V2InN (space group P63/mmc), (10-13) surface; DFT-r2SCAN; E$_{vac}$ − E$_F$ 4.2 eV